Calculated properties

rev-vdW-DF2//r2SCAN+rVV10 predicts that the ligand transfer F* + AlCl(CH3)2 → CH3* + AlFCl(CH3), which hands CH3 to a top Zn atom (originally bonded to 4 F and 1 O) on fluorinated wurtzite ZnO(10-10), with 11.9 F per nm² (1.34 nm² cell) (remark: not checked against measurements; the surface is metastable, as it has a lower form) has a binding energy of the reactant on the surface before reaction (negative if bound) of -1.69 eV, a net reaction energy including product desorption, relative to the separated reactants of -0.43 eV, a ΔE_rxn (separated reactants → adsorbed products, before desorption) of -2.01 eV, a reaction energy of the product desorption step of 1.58 eV and a ΔE_rxn (separated reactants → separated products, lowest-energy surface configuration found) of -0.66 eV.

r2SCAN+rVV10 gives the etch step (*Si)SiH2F + H2O(g) → *SiH + SiH2F(OH)(g) (H2O breaking the last Si-Si back bond) on H-terminated Si(111) (one H per surface Si atom) (1.15 nm² cell) (remark: not checked against measurements) an initial-state adsorption energy E_ad (negative for binding) of -0.23 eV, an energy of the separated products relative to the separated reactants of -0.87 eV, a ΔE (separated reactants → adsorbed products) of -1.06 eV and an energy required to desorb the volatile reaction product of 0.19 eV.

HSE06-D3(BJ)//r2SCAN+rVV10 predicts that the reaction O-SiH2(NEt2)* + H → O-SiH(NEt2)* + H2 (hydrogen abstraction by a radical; following O-H* + SiH2(NEt2)2 → O-SiH2(NEt2)* + HNEt2; the grafted Si is bonded to one O of the surface) on α-cristobalite SiO₂(101) terminated by 4.9 non-geminal single silanol groups per nm² (1.63 nm² cell) (remark: not checked against measurements) has a pre-reaction adsorption energy, negative when bound of -0.02 eV, an overall reaction energy, from separated reactants to separated products of -0.50 eV, a ΔE_rxn from the separated reactants to the adsorbed products, prior to desorption of -0.57 eV and an E_des (product) of 0.07 eV.

rev-vdW-DF2//r2SCAN+rVV10 predicts that the etch step (*N)SiF3 + H2(g) → *NH + SiHF3(g) (H2 breaking the last Si-N back bond; once the site has reacted with 2 HF; the site also has a dative bond) on β-phase Si₃N₄ (0001) surface functionalized with NH₂ at 6.0 groups/nm² and NH at 6.0 groups/nm² (1.50 nm² cell) (remark: not checked against measurements; the reference surface relaxed to a lower form) has an initial-state adsorption energy E_ad (negative for binding) of -0.07 eV, an energy of the separated products relative to the separated reactants of 0.70 eV, a ΔE (separated reactants → adsorbed products) of 0.21 eV and an energy required to desorb the volatile reaction product of 0.49 eV.

r2SCAN+rVV10 gives the reaction HfCl4 → HfCl3* + Cl* (dissociative adsorption) on clean α-Al₂O₃(0001) surface (1.37 nm² cell) (remark: not checked against measurements) a pre-reaction adsorption energy, negative when bound of -4.37 eV, a reaction energy relative to the separated reactants of -4.13 eV and a reaction energy at the most stable site found, from separated reactants to product of -4.51 eV.

HSE06-D3(BJ)//r2SCAN+rVV10 predicts that the etch step CH2F2(g) → CH2F (on 1 O and 1 Ti) + F (on 1 Ti) (CH2F2 breaking its C-F bond) on bare anatase TiO₂(101) slab (1.16 nm² cell) (remark: not checked against measurements) has an initial-state adsorption energy E_ad (negative for binding) of -0.51 eV and a reaction energy from separated reactants to product of -1.22 eV.

RPBE//r2SCAN+rVV10 predicts that the etch step (*Ge)2(*SiH)GeF + HF(g) → (*Ge)2GeF2 + *SiH2 (HF breaking the Ge-Si dimer bond) on Si₀.₅Ge₀.₅(100)-(2×1) surface, each dimer atom capped by one H (1.22 nm² cell) (remark: not checked against measurements; one random arrangement of the alloy) has a binding energy of the reactant on the surface before reaction (negative if bound) of -0.17 eV and a reaction energy from the separated reactants to the product of -0.28 eV.

HSE06-D3(BJ)//r2SCAN+rVV10 gives the reaction SiH4(g) → SiH3* + H* (dissociative adsorption; SiH3 goes to the N atom and H to the Ga atom) at two bonded surface atoms (bare Ga and bare N) on bare GaN(112̄0) (1.14 nm² cell) (remark: not checked against measurements) a pre-reaction adsorption energy, negative when bound of -0.79 eV and a reaction energy relative to the separated reactants of -2.00 eV.

ωB97M-V//r2SCAN+rVV10 predicts that the reaction BH3(g) → BH2* + H* (dissociative adsorption; BH2 goes to the C atom and H to the Si atom) at an atom of a step's edge and a top atom bonded to it (bare C and bare Si) on bilayer-stepped 4H-SiC(0001), otherwise H-saturated (2.62 nm² cell) (remark: not checked against measurements; the adsorbed state is at another site) has a pre-reaction adsorption energy, negative when bound of -1.00 eV.

ωB97M-V//r2SCAN+rVV10 gives the ligand transfer F* + Si(CH3)4 → CH3* + SiF(CH3)3, which hands CH3 to a top Al atom (originally bonded to 4 F and 2 O) on AlOF (amorphous) (1.39 nm² cell) (remark: not checked against measurements; one site of one small amorphous model; the starting site has a lower form) a binding energy of the reactant on the surface before reaction (negative if bound) of -0.62 eV and a ΔE_rxn (separated reactants → adsorbed products, before desorption) of 0.31 eV.

ωB97M-V//r2SCAN+rVV10 gives the reaction GaCl3(g) → GaCl2* + Cl* (dissociative adsorption) at the two atoms of one dimer (bare As and bare As) on clean GaAs(001)-β2(2×4) (the dimer is a top one, 2.55 nm² cell) (remark: not checked against measurements) a pre-reaction adsorption energy, negative when bound of -1.68 eV and a reaction energy relative to the separated reactants of -0.87 eV.

HSE06-D3(BJ)//r2SCAN+rVV10 gives the reaction N2H4(g) → N2H3* + H* (dissociative adsorption; N2H3 goes to the Al atom and H to the N atom) at two bonded surface atoms (bare Al and bare N) on bare AlN(101̄0) (1.23 nm² cell) (remark: not checked against measurements) a pre-reaction adsorption energy, negative when bound of -2.68 eV and a reaction energy relative to the separated reactants of -3.72 eV.